Calculated properties

Compound & Space group & Case & Functional & Remark & Substitution energy [eV] \\
\hline
AlNb$_4$C$_2$ & #63 & Ge$_{Al}$ defect, on 1 of 4 sublattice sites & optB88-vdW & doubtful: it includes the strain energy of another functional's geometry & -0.14 \\
η-Cu$_2$Ti$_4$O & - & Hf$_{Ti}$ defect (6-fold site), on 1 of 16 sublattice sites & DFT-PBEsol & - & 0.36 \\
PtLa$_4$SeS$_2$ & #10 & I$_{Se}$ defect, on 1 of 4 sublattice sites & mBEEF & doubtful: it includes the strain energy of another functional's geometry & 2.06 \\
MoTaS$_4$ & #160 & Fe$_{Ta}$ defect, on 1 of 4 sublattice sites & r²SCAN+D3(BJ) & - & 2.24 \\
Al$_5$Mo & #182 & Au$_{Mo}$ defect, on 1 of 8 sublattice sites & PET-OMAD-S (machine-learned potential) & - & 1.59 \\
PdRhSc$_2$ & #123 & Li$_{Pd}$ defect, on 1 of 8 sublattice sites & DFT-PBEsol & - & 1.68 \\
eta2-CuAl & - & Pd$_{Al}$ defect (next to 5 Al and 6 Cu), on 1 of 15 sublattice sites & r²SCAN+SOC & doubtful: it includes the strain energy of another functional's geometry & -0.41 \\
GaAu$_3$Mg$_4$ & #123 & Sn$_{Ga}$ defect, on 1 of 4 sublattice sites & r²SCAN+SOC & doubtful: it includes the strain energy of another functional's geometry & 0.26 \\
ordered Sn$_{0.25}$Ge$_{0.75}$Te & #160 & Hg$_{Ge}$ defect, on 1 of 12 sublattice sites & DFT-HSE06 & - & -0.10 \\
WRhPtNi & I-4m2 & Cu substituting for Pt, 1 in 8 & PET-OMat-S (machine-learned potential) & - & 1.08 \\
LiCs$_2$PO$_4$ & #36 & Mg$_{Li}$ defect, on 1 of 4 sublattice sites & r²SCAN+D3(BJ)-ATM & doubtful: it includes the strain energy of another functional's geometry & 1.95 \\
Ti$_3$TaC$_4$ & #221 & Ge$_{C}$ defect (next to 2 Ta and 4 Ti), on 1 of 16 sublattice sites & DFT-r2SCAN & doubtful & 4.27 \\
Be2SnGeP4 & I-4 & Pb substituting for Ge, 1 in 4 & DFT-r2SCAN & - & 1.06 \\
SnPbAg$_2$Cl$_6$ & #146 & Te$_{Cl}$ defect (site 1 of 2), on 1 of 24 sublattice sites & DFT-HSE06 & doubtful: it includes the strain energy of another functional's geometry & 2.13 \\
NaBC & #194 & Ge$_{B}$ defect, on 1 of 18 sublattice sites & DFT-r2SCAN & - & 3.35 \\
M-type lutetium tantalate & #15 & Pd$_{Lu}$ defect, on 1 of 4 sublattice sites & DFT-PBEsol & - & 10.30 \\
GaCa$_3$O & #221 & Pb$_{Ga}$ defect, on 1 of 7 sublattice sites & r²SCAN+SOC & doubtful: it includes the strain energy of another functional's geometry & -1.20 \\
Pd$_2$Pt$_5$Nb & #139 & Ta$_{Nb}$ defect, on 1 of 5 sublattice sites & PET-OMAD-S (machine-learned potential) & - & -0.31 \\
ordered Cd$_{0.5}$Hg$_{0.25}$Zn$_{0.25}$S & #6 & In$_{Hg}$ defect, on 1 of 4 sublattice sites & DFT-PBEsol & - & -0.10 \\
ordered Cd$_{0.625}$Zn$_{0.375}$S & #156 & Ga$_{Cd}$ defect (site 2 of 5), on 1 of 15 sublattice sites & DFT-HSE06 & doubtful: it includes the strain energy of another functional's geometry & 1.05 \\
Sn$_3$TaS$_4$Se$_4$ & #10 & Te$_{S}$ defect (next to 2 Sn and 1 Ta), on 1 of 8 sublattice sites & MS-B86bl & doubtful: it includes the strain energy of another functional's geometry & 0.55 \\
Sr3Ga2GeSi & C2 & Sb substituting for Ge, 1 in 5 & PET-OMAD-S (machine-learned potential) & - & -0.30 \\
ZnLa$_2$BaS$_5$ & #140 & Hf$_{La}$ defect, on 1 of 8 sublattice sites & DFT-r2SCAN & doubtful & 3.45 \\
PdGeSe$_3$ & #12 & Ga$_{Ge}$ defect, on 1 of 6 sublattice sites & DFT (LDA) & doubtful: it includes the strain energy of another functional's geometry & -0.22 \\